Simulation summary

Within DFT (PBEsol), ScGeSbTe4 (space group No. 22) (I-4m2 ordered phase) is found to have an E − E(F222 ordering) of 36.14 meV atom⁻¹.
Hf3Co4Ni2Si6 (space group Fmmm) was studied in PW91 (remark: doubtful: it includes the strain energy of another functional's geometry), where its E − E(F222 ordering) equals -9.100 meV atom⁻¹.